DFT results

PBEsol gives the band of the skeletal bend at Mo bonded to Cl, two O and Si (mixed with the Mo-Cl stretch of Cl bonded to Mo; one mode per cell) at the reacting site after the step Si-H* + MoO2Cl2 → Si-MoO2Cl* + HCl on 4H-SiC(0001) surface with each topmost Si atom terminated by one H (1.0 nm² supercell) (remark: not checked against measurements; the product may have lower forms; rough, from few k-points) an infrared intensity per cell, sum of the two in-plane polarizations of 1.3 km/mol.
PBE0-D3(BJ)/SMD//B3LYP-D4 with no outer waters gives the aqueous conversion of [TiOCl3(H2O)2]⁻ (distorted octahedral, singlet) to [TiOCl3(H2O)]⁻ (square pyramidal, singlet) (atom balance closed with H2O(liq)) (remark: not checked against measurements) a ΔG⦵ at 25 °C of -7.6 kJ mol⁻¹.
PBE0-D3(BJ)//ωB97X-D3(BJ) gives dissociative electron attachment to gas-phase TaO(NH2)3 forming NH2⁻ and TaO(NH2)2 (remark: not checked against measurements) a 0 K thermochemical limit for the reaction of 3.82 eV.
scalar-relativistic CCSD(T) gives an isolated neutral Ar–Re atom pair (lowest potential curve found, separated-atom asymptote set to zero) (remark: not checked against measurements) a pair interaction energy at an interatomic distance of 0.5 Å of 1824.7 eV, a pair interaction energy at an interatomic distance of 0.6 Å of 1010.2 eV, a pair interaction energy at an interatomic distance of 0.7 Å of 598.0 eV, a pair interaction energy at an interatomic distance of 0.8 Å of 363.6 eV and a pair interaction energy at an interatomic distance of 0.9 Å of 225.0 eV.